{"formula": "HfO2", "sg": "P4_2/nmc", "xc": "PET-OMat-S (machine-learned potential)", "energy relative to the Pca21 structure [meV/atom]": 24.82}